DFT results

With r2SCAN+rVV10, we obtain for a short-circuited SrRuO3/BaTiO3/SrRuO3 (001) capacitor with a tetragonal P4mm film and RuO2-terminated electrodes (17 cation planes thick, ending in BaO, at -1% biaxial strain, cubic perovskite SrRuO3 strained to fit the film, abrupt single-domain model, planes counted from the interface that the polarization points away from) (remark: not checked against measurements) a local cation–anion polar displacement normal to the interface at cation plane 7 of 0.09 angstrom, a local cation–anion polar displacement normal to the interface at cation plane 8 of 0.12 angstrom, a local cation–anion polar displacement normal to the interface at cation plane 9 of 0.09 angstrom, a local cation–anion polar displacement normal to the interface at cation plane 10 of 0.12 angstrom, a local cation–anion polar displacement normal to the interface at cation plane 11 of 0.09 angstrom and a local cation–anion polar displacement normal to the interface at cation plane 12 of 0.12 angstrom.
Calculations on a short-circuited SrRuO3/PbTiO3/SrRuO3 (001) capacitor with a tetragonal P4mm film and RuO2-terminated electrodes (17 cation planes thick, ending in PbO, cubic perovskite SrRuO3 strained to fit the film, abrupt single-domain model, planes counted from the interface that the polarization points away from) with r2SCAN+rVV10 (remark: not checked against measurements) yield a local cation–anion polar displacement normal to the interface at cation plane 7 of 0.33 angstrom, a local cation–anion polar displacement normal to the interface at cation plane 8 of 0.26 angstrom, a local cation–anion polar displacement normal to the interface at cation plane 9 of 0.33 angstrom, a local cation–anion polar displacement normal to the interface at cation plane 10 of 0.26 angstrom, a local cation–anion polar displacement normal to the interface at cation plane 11 of 0.33 angstrom and a local cation–anion polar displacement normal to the interface at cation plane 12 of 0.26 angstrom.